First-principles data

According to r2SCAN+rVV10, C10H19NO6 (P1) has a 2p orbital population per N atom (occupied states) of 3.5 and a band center ε_2p − E_VBM of occupied N states of -3.98 eV.
At the r2SCAN+rVV10 level, Ag1 K2 P1 (Cmcm, #63) shows a 3p orbital population per K atom (occupied states) of 6.0, a band center ε_3p − E_VBM of occupied K states of -14.55 eV, a 4d orbital population per Ag atom (occupied states) of 9.8, a band center ε_4d − E_VBM of occupied Ag states of -4.14 eV, a 3p orbital population per P atom (occupied states) of 4.6 and a band center ε_3p − E_VBM of occupied P states of -1.12 eV.
At the r2SCAN meta-GGA level, Ti2Pd3Au (P4mm) shows a 3d orbital population per Ti atom (occupied states) of 2.7, a barycentre of the filled part of the Ti 3d band referenced to the Fermi energy of -2.21 eV, a 4d orbital population per Pd atom (occupied states) of 9.3, a barycentre of the filled part of the Pd 4d band referenced to the Fermi energy of -3.28 eV, a 5d orbital population per Au atom (occupied states) of 9.6 and a barycentre of the filled part of the Au 5d band referenced to the Fermi energy of -5.12 eV.
At the r2SCAN meta-GGA level, Co1 Sc2 Si2 (Pbam, #55) shows a 3d orbital population per Sc atom (occupied states) of 2.0, a barycentre of the filled part of the Sc 3d band referenced to the Fermi energy of -1.89 eV, a 3d orbital population per Co atom (occupied states) of 7.9, a barycentre of the filled part of the Co 3d band referenced to the Fermi energy of -1.78 eV, a 3p orbital population per Si atom (occupied states) of 3.1 and a barycentre of the filled part of the Si 3p band referenced to the Fermi energy of -3.18 eV.
According to r2SCAN meta-GGA, BaAg2 (I41/amd) has a 5p orbital population per Ba atom (occupied states) of 6.0, a barycentre of the filled part of the Ba 5p band referenced to the Fermi energy of -14.28 eV, a 4d orbital population per Ag atom (occupied states) of 9.9 and a barycentre of the filled part of the Ag 4d band referenced to the Fermi energy of -4.91 eV.
According to r2SCAN meta-GGA, Au1 Sc1 Zn1 (P-62m, #189) has a 3d orbital population per Sc atom (occupied states) of 2.0, a barycentre of the filled part of the Sc 3d band referenced to the Fermi energy of -2.09 eV, a 5d orbital population per Au atom (occupied states) of 9.6, a barycentre of the filled part of the Au 5d band referenced to the Fermi energy of -5.30 eV, a 3d orbital population per Zn atom (occupied states) of 10 and a barycentre of the filled part of the Zn 3d band referenced to the Fermi energy of -7.37 eV.
According to r2SCAN+rVV10, Al1 Cl6 In2 K1 (P-3m1, #164) has a 3p orbital population per K atom (occupied states) of 6.0, a band center ε_3p − E_VBM of occupied K states of -12.58 eV, a 5s orbital population per In atom (occupied states) of 1.9, a band center ε_5s − E_VBM of occupied In states of -1.69 eV, a 5p orbital population per In atom (occupied states) of 0.7 and a 3p orbital population per Al atom (occupied states) of 1.6.
According to r2SCAN meta-GGA, Hf3 Pd2 Si3 (Cmcm, #63) has a 5d orbital population per Hf atom (occupied states) of 3.1, a barycentre of the filled part of the Hf 5d band referenced to the Fermi energy of -2.52 eV, a 4d orbital population per Pd atom (occupied states) of 9.2, a barycentre of the filled part of the Pd 4d band referenced to the Fermi energy of -4.45 eV, a 3p orbital population per Si atom (occupied states) of 3.0 and a barycentre of the filled part of the Si 3p band referenced to the Fermi energy of -3.87 eV.
According to r2SCAN+rVV10, La4 N1 Sb1 Se2 (Cmcm, #63) has a 5d orbital population per La atom (occupied states) of 1.8, a barycentre of the filled part of the La 5d band referenced to the Fermi energy of -2.82 eV, a 4f orbital population per La atom (occupied states) of 0.2, a barycentre of the filled part of the La 4f band referenced to the Fermi energy of -2.46 eV, a 5s orbital population per Sb atom (occupied states) of 1.5 and a barycentre of the filled part of the Sb 5s band referenced to the Fermi energy of -9.06 eV.
According to r2SCAN meta-GGA, TiAs2 (Pnnm) has a 3d orbital population per Ti atom (occupied states) of 3.0, a barycentre of the filled part of the Ti 3d band referenced to the Fermi energy of -2.40 eV, a 4s orbital population per As atom (occupied states) of 1.7, a barycentre of the filled part of the As 4s band referenced to the Fermi energy of -11.39 eV, a 4p orbital population per As atom (occupied states) of 3.5 and a barycentre of the filled part of the As 4p band referenced to the Fermi energy of -3.86 eV.
According to r2SCAN+U+rVV10, Cl1 F6 Fe1 (P21, #4) has a 3d orbital population per Fe atom (occupied states) of 5.5, a band center ε_3d − E_VBM of occupied Fe states of -5.20 eV, a 3p orbital population per Cl atom (occupied states) of 3.4, a band center ε_3p − E_VBM of occupied Cl states of -4.54 eV, a 2p orbital population per F atom (occupied states) of 5.5 and a band center ε_2p − E_VBM of occupied F states of -2.76 eV.
According to r2SCAN meta-GGA, BaAg2ZnIn (Imm2) has a 5s orbital population per In atom (occupied states) of 1.6, a barycentre of the filled part of the In 5s band referenced to the Fermi energy of -5.28 eV, a 5p orbital population per In atom (occupied states) of 2.9 and a barycentre of the filled part of the In 5p band referenced to the Fermi energy of -2.15 eV.
At the r2SCAN meta-GGA level, Ag2 Ca3 Cu1 (Pnma, #62) shows a 3d orbital population per Cu atom (occupied states) of 9.9, a barycentre of the filled part of the Cu 3d band referenced to the Fermi energy of -2.91 eV, a 4d orbital population per Ag atom (occupied states) of 9.9 and a barycentre of the filled part of the Ag 4d band referenced to the Fermi energy of -5.17 eV.
At the r2SCAN+rVV10 level, La6 Rh1 Sb2 (P-62m, #189) shows a 5s orbital population per Sb atom (occupied states) of 1.5, a barycentre of the filled part of the Sb 5s band referenced to the Fermi energy of -9.25 eV, a 5p orbital population per Sb atom (occupied states) of 3.6 and a barycentre of the filled part of the Sb 5p band referenced to the Fermi energy of -2.58 eV.
According to r2SCAN+rVV10, H4 K1 N2 Rb1 (Pm, #6) has a 1s orbital population per H atom (occupied states) of 0.4 and a band center ε_1s − E_VBM of occupied H states of -5.71 eV.
At the r2SCAN+U level, Cl6 Mg1 Mn1 Na1 (C2/c, #15) shows a 3d orbital population per Mn atom (occupied states) of 5.0, a band center ε_3d − E_VBM of occupied Mn states of -3.77 eV, a 3p orbital population per Cl atom (occupied states) of 5.6 and a band center ε_3p − E_VBM of occupied Cl states of -2.03 eV.
At the r2SCAN meta-GGA level, Co1 Ga2 Ti8 (Immm, #71) shows a 4p orbital population per Ga atom (occupied states) of 2.8 and a barycentre of the filled part of the Ga 4p band referenced to the Fermi energy of -2.52 eV.
According to r2SCAN+rVV10, Na3Tl3CaCl8 (R-3m) has a 6s orbital population per Tl atom (occupied states) of 1.9, a band center ε_6s − E_VBM of occupied Tl states of -3.14 eV, a 6p orbital population per Tl atom (occupied states) of 0.8, a 3p orbital population per Cl atom (occupied states) of 5.6 and a band center ε_3p − E_VBM of occupied Cl states of -1.82 eV.
According to r2SCAN+rVV10, Cs2 I6 Ir1 K1 (Fm-3m, #225) has a 5p orbital population per I atom (occupied states) of 5.4 and a band center ε_5p − E_VBM of occupied I states of -1.66 eV.
According to r2SCAN+U, LaCu3Ni4O12 (Im-3) has a 3d orbital population per Ni atom (occupied states) of 8.0, a barycentre of the filled part of the Ni 3d band referenced to the Fermi energy of -3.72 eV, a 2p orbital population per O atom (occupied states) of 4.9 and a barycentre of the filled part of the O 2p band referenced to the Fermi energy of -3.30 eV.
According to r2SCAN+U, Cu1 La2 O6 Zr1 (P21/m, #11) has a 5d orbital population per La atom (occupied states) of 1.1, a band center ε_5d − E_VBM of occupied La states of -2.91 eV, a 4f orbital population per La atom (occupied states) of 0.2, a band center ε_4f − E_VBM of occupied La states of -1.97 eV, a 3d orbital population per Cu atom (occupied states) of 9.2 and a band center ε_3d − E_VBM of occupied Cu states of -3.41 eV.
According to r2SCAN+rVV10, Br1 Cl2 Ge1 I1 Tl2 (I4mm, #107) has a 5p orbital population per I atom (occupied states) of 5.2, a band center ε_5p − E_VBM of occupied I states of -2.32 eV, a 4p orbital population per Br atom (occupied states) of 5.4, a band center ε_4p − E_VBM of occupied Br states of -2.92 eV, a 3p orbital population per Cl atom (occupied states) of 5.4 and a band center ε_3p − E_VBM of occupied Cl states of -4.07 eV.
According to r2SCAN meta-GGA, La2 Pd5 Zn12 (R-3m, #166) has a 5d orbital population per La atom (occupied states) of 2.8, a barycentre of the filled part of the La 5d band referenced to the Fermi energy of -2.23 eV, a 4f orbital population per La atom (occupied states) of 0.2, a barycentre of the filled part of the La 4f band referenced to the Fermi energy of -1.79 eV, a 4d orbital population per Pd atom (occupied states) of 9.5 and a barycentre of the filled part of the Pd 4d band referenced to the Fermi energy of -3.22 eV.
At the r2SCAN meta-GGA level, Cu1 Ga1 Pd4 (Cmmm, #65) shows a 4d orbital population per Pd atom (occupied states) of 9.4, a barycentre of the filled part of the Pd 4d band referenced to the Fermi energy of -2.73 eV, a 3d orbital population per Cu atom (occupied states) of 9.7, a barycentre of the filled part of the Cu 3d band referenced to the Fermi energy of -2.36 eV, a 4s orbital population per Ga atom (occupied states) of 1.2 and a barycentre of the filled part of the Ga 4s band referenced to the Fermi energy of -7.21 eV.